Calculated properties

## Ga5Al3Se6S2 (P3m1)
HSE06@PBE results
computed band-gap energy: 1.66 eV

## trigonal TlKBr2 (P-3m1), cell parameters taken from KTlI2
PBE0 results
computed band-gap energy: 4.90 eV

## rhombohedral LaBiO3 (R3c)
PBEsol results
computed band-gap energy: 3.19 eV

## hexagonal ordered Zr0.5Ti0.5N (P-6m2)
PBE results
computed band-gap energy: 0.00 eV

## tetragonal SnTi2PbSe6 (P4/mmm)
PBE results
computed band-gap energy: 0.00 eV

## trigonal MoWSSe3 (P3m1), -2% (0001) biaxial strain
PBE+D3(BJ) results
computed band-gap energy: 0.78 eV

## cubic perovskite ZrCaO3
GW (G0W0@PBE) results
computed band-gap energy: 4.76 eV

## trigonal Mo4SSeTe6 (P3m1), ε_[11-20] = +0.75%, uniaxial
LDA results
computed band-gap energy: 0.00 eV

## cubic BiCo2Ti (Fm-3m)
PBE results
computed band-gap energy: 0.00 eV

## anatase HfO2 (I4_1/amd), +1.2% [110]/[001] shear strain
HSE06@PBE results
computed band-gap energy: 6.30 eV
experimental value: unstrained HfO2 (phase not stated): band gap 5.8 eV (approximate)

## cubic AlFe2Mo (Fm-3m), cell parameters taken from CrFe2Al
PBE results
computed band-gap energy: 0.00 eV

## tetragonal Hf3SiO8 (P-4m2)
PBEsol results
computed band-gap energy: 1.87 eV